Computed values

Co8Ga (space group I4/mmm), (001) surface, 7.0 Å film
functional: HSE
computed band-gap energy: 0.00 eV

SrAu2Ge2 (space group P4/nmm), (110) surface, 6.7 Å film
functional: HSE12s
mean density of states in a window of roughly ±0.2 eV centred on EF: 0.515 states/eV per atom